First-principles data

## HgCrCl3 (R-3, #148)
r2SCAN+U+rVV10 results
closest Cr–Cl contact distance: 2.35 angstrom
closest Hg–Hg contact distance: 3.43 angstrom

## Ta2Nb3Mo2 (R-3m, #166)
r2SCAN results
ΔHf: -0.10 eV per atom

## Sc4FeIn (C2/c)
r2SCAN results
ΔHf: -0.20 eV per atom

## Gd3NCl6 (P-1, #2)
r2SCAN results
Curie-Weiss temperature θCW: -12 K

## Sr2YFe3O8 (P4/mmm)
r2SCAN+U results
me*: 3.40 m_0

## V3Ir2Pt (P4/mmm)
r2SCAN results
reflectivity at 450 nm: 63 %
reflectivity at 550 nm: 61 %
reflectivity at 633 nm: 62 %
reflectivity at 650 nm: 61 %

## LaAg5Al7 (Imm2, #44)
r2SCAN results
imaginary part of the interband dielectric function at 0.5 eV: 58
imaginary part of the interband dielectric function at 0.75 eV: 44
imaginary part of the interband dielectric function at 1 eV: 33
imaginary part of the interband dielectric function at 1.25 eV: 32
imaginary part of the interband dielectric function at 1.5 eV: 34
imaginary part of the interband dielectric function at 2 eV: 31

## FeGa2S4 (I-42m)
r2SCAN results
splitting between the top valence band and the next same-spin band: 0.79 eV

## Ba2Sr3Pd2 (C2/m, #12)
r2SCAN results
Pd NQCC (absolute value): 86.2 MHz
highest Pd NQR frequency: 24.0 MHz

## TiMoGaC (P-3m1)
r2SCAN results
remark: metallic, and in good metals electrons carry most of the heat
B/G: 1.47
compressional wave velocity: 6.97 km/s
transverse elastic wave velocity vt: 4.16 km/s
mean sound speed: 4.61 km/s
Debye temperature (ΘD): 578 K
minimum lattice thermal conductivity κ_min: 1.5 W/(m K)

## LaNi4Pd (Cmmm, #65)
r2SCAN results
per-atom electron population of the occupied La(5d) states: 2.4
DOS-weighted average of E − EF over occupied La 5d states: -2.92 eV
per-atom electron population of the occupied La(4f) states: 0.2
DOS-weighted average of E − EF over occupied La 4f states: -1.94 eV
per-atom electron population of the occupied Ni(3d) states: 8.8
DOS-weighted average of E − EF over occupied Ni 3d states: -1.86 eV

## Ca2CrWO6 (P-1, #2)
r2SCAN+U results
B/G: 2.41
compressional wave velocity: 6.92 km/s
transverse elastic wave velocity vt: 3.58 km/s
mean sound speed: 4.01 km/s
Debye temperature (ΘD): 529 K
minimum lattice thermal conductivity κ_min: 1.5 W/(m K)

## Ti2VO2(PO4)2 (P2_1/c, #14)
r2SCAN+U results
average Bader volume per Ti atom: 7.1 Å^3
average Bader volume per V atom: 9.9 Å^3
average Bader volume per P atom: 2.7 Å^3
average Bader volume per O atom: 14.6 Å^3

## La2CoRh (Amm2, #38)
r2SCAN results
cell volume per atom: 24.1 Å3/atom

## BaAg6Sn6 (Immm, #71)
r2SCAN results
per-atom electron population of the occupied Sn(5p) states: 2.9
DOS-weighted average of E − EF over occupied Sn 5p states: -3.08 eV

## Ba2RhPdGe (P4/nmm, #129)
r2SCAN results
plasma energy: 2.27 eV
rms Fermi velocity ⟨v_F²⟩^(1/2): 3.98 ×10⁵ m/s
ρλ: 39.3 ×10⁻¹⁶ Ω m²
min. plasma freq.: 1.23 eV
maximum plasma frequency: 2.64 eV
best-axis ρλ: 29.1 ×10⁻¹⁶ Ω m²